DFT results

The reaction O-[C5H15N2Si]* + Ru(EtCp)2 → O-Ru(EtCp)* + [C5H15N2Si]EtCp (Ru(EtCp)2 = bis(ethylcyclopentadienyl)ruthenium) at a full inhibitor layer of tris(dimethylamino)(methyl)silane (bound by SiMe(NMe2)3 + H* → SiC5H15N2* + C2H7N; 0.7 per nm²) on methylated amorphous SiO2 (a model of SiOCH), with 2.8 Si-CH3 and 1.4 OH per nm² (1.45 nm² cell) was studied in ωB97M-V//r2SCAN+rVV10 (remark: not checked against measurements; from a constrained structure, not a true saddle; one patch of a glass that a learned potential made; the slab may have a lower form), where its transition-state energy referenced to the reactants at infinite separation equals 3.61 eV and its transition-state energy relative to the adsorbed state equals 4.43 eV.